compound & symmetry & functional & remark & net magnetic moment [μB/atom] \\
\hline
CsLuS2 & I-42d & HSE & - & 0.00 \\
tetragonal K$_2$PbNi$_2$(CN)$_4$ & I4/mmm & r²SCAN & the magnetic order is undecided & 0.01 \\
monoclinic rubidium lithium aluminum selenide RbLiAl$_2$Se$_4$ & P2$_1$/m & HSEsol & - & 0.00 \\
monoclinic Yb-Ga compound YbGa$_4$ & C2/m & r²SCAN & - & 0.00 \\
tetragonal uranium rhodium carbide URhC$_2$ & P4/nmm & r²SCAN & - & 0.00 \\
LiSc2CoC4 & Immm & r²SCAN & the magnetic order is undecided & 0.00 \\
orthorhombic Ti$_3$OS & Cmcm & GGA-PBE & - & 0.00 \\
monoclinic KB$_5$O$_7$(OH)$_2$·H$_2$O & P2$_1$/c & r2SCAN+rVV10 & - & 0.00 \\
Y3Mn4ZnAl & C2/m & r2SCAN+rVV10 & - & 0.00 \\
tetragonal tantalum nickel selenide Ta$_3$Ni$_{11}$Se$_2$ & I4/mmm & r2SCAN+rVV10 & - & 0.00 \\
monoclinic lithium gallium chromium oxide Li$_4$GaCr$_3$O$_8$ & P2/m & r2SCAN+U & - & 0.00 \\
cubic sodium magnesium fluoride Na$_6$MgF$_8$ & Fm$\bar{3}$m & r²SCAN & - & 0.00 \\
vacancy-ordered double perovskite K$_2$PdBr$_6$ & - & rev-vdW-DF2 & - & 0.00 \\
α-ThSi2-type LaGe$_2$ & - & r²SCAN & - & 0.00 \\
BaO & R3m & r²SCAN & - & 0.00 \\
Li2BaZn2O4 & P4/m & r²SCAN & - & 0.00 \\